Compound & Symmetry & Case & Functional & Remark & Result \\
\hline
ordered CdSnP1.5Sb0.5 & C2 & Bi_{Sn} defect, site fraction 1/8 & r²SCAN & - & cell length a 13.43 Å; lattice parameter b 6.090 Å; c-axis length 6.136 Å; ⟨d⟩ from the doped site to its 4 NNs 2.765 Å; volume change per atom 1.357 % \\
LiYI4 & P2/m & - & LDA & - & electron band mass 0.63 m_e \\
ZrTi2Sn2S10 & P3m1 & - & HSEsol+SOC & - & computed maximum gap around the Fermi energy 1.157 eV; computed E_LUMO − E_HOMO 1.157 eV \\
Mg6Ti11BiO30 & P1 & - & OFR2 & - & computed E_LUMO − E_HOMO 0.297 eV \\
SrPbCdO2Cl2 & Cm & Vac_{Cd}⁰ defect, 28-atom simulation cell, with respect to the elemental phases & HSE06 & doubtful: it includes the strain energy of another functional's geometry & ΔE_f 4.64 eV \\
Pd4Ni5 & I4/mmm & - & PET-OMat-S (machine-learned potential) & - & min. optical phonon freq. at Γ (imag. as negative) 102.4 cm^-1 \\
ordered Sn0.5Ge1.5C & P3m1 & - & r2SCAN+D3(BJ)+SOC & - & computed bandgap energy 0.00 eV \\
CoPtNi2Al2(110) surface & P4mm & t_film = 6.0 Å & PET-OMat-S (machine-learned potential) & - & specific surface energy 1.75 J/m2 \\
Ni2H & P-3m1 & (10-10) surface, 10.9 Å film & PET-OMat-S (machine-learned potential) & - & specific surface energy 2.12 J/m2 \\
Ag2RhBr6 & P-31m & 2D sheet, number of layers: 2 & HSE06+D3(BJ) & - & computed bandgap energy 0.00 eV \\
Pd2B & Pnnm & - & r2SCAN+SOC & - & DOS within ~0.4 eV of E_F 0.254 states/eV per atom \\
CaC4O4 (calcium squarate) & I4_1/amd & Vac_{C}⁰ defect (3-fold site), 36-atom simulation cell, with respect to the elemental phases & r²SCAN & - & ΔE_f 1.37 eV \\
Ga2Al2P3Sb & Amm2 & neutral Ga vacancy (next to 2 P and 2 Sb), 32-atom cell, from the pure elements & rVV10 & doubtful: it includes the strain energy of another functional's geometry & ΔE_f 1.50 eV \\
MgLa2Y & I-4m2 & (100) surface, 9.9 Å film & r²SCAN & - & z_max − z_min of the slab's atomic positions 7.611 Å \\
Zr4CN2 & Imma & - & vdW-DF-C09 & doubtful: it includes the strain energy of another functional's geometry & energy of mixing ΔE_mix (reference states: Zr4N3 and Zr4C3, both in space group Cmmm) -16.50 meV atom⁻¹ \\
CaCoPdGe2(100) surface & I-4m2 & t_film = 8.1 Å & HSE06 & - & computed bandgap energy 0.00 eV \\
IrCuZnGa & I-4m2 & - & vdW-DF-C09 & - & computed bandgap energy 0.00 eV \\
IrPt3Sb8 & R-3 & - & PBEsol & - & formation energy per atom -0.44 eV per atom \\
Sc3Ir2Sn & P4/mmm & O_{i}⁰ defect, 24-atom simulation cell, with respect to the elemental phases & PBEsol & - & ΔE_f -3.30 eV \\
Y5Ru4Ni(110) surface & P4/mmm & t_film = 7.1 Å & r²SCAN & - & specific surface energy 1.71 J/m2 \\
VMn2Zn & P4/mmm & - & r²SCAN & doubtful & cell length a 3.098 Å; c-axis length 5.826 Å \\
ordered Hf0.25Zr0.25Ti0.5N & R-3m & - & TM & - & computed bandgap energy 0.00 eV \\
ordered ZrW0.5Mo1.5 & R-3m & Ti_{W} defect, site fraction 1/4 & r²SCAN & - & cell length a 5.351 Å; c-axis length 13.29 Å; ⟨d⟩ from the doped site to its 6 NNs 2.706 Å; volume change per atom 0.098 % \\
ordered Hf2BiSb0.5P0.5 & P-3m1 & Ga_{Sb} defect, site fraction 1/4 & SevenNet-0 (machine-learned potential) & - & substitution energy 0.34 eV \\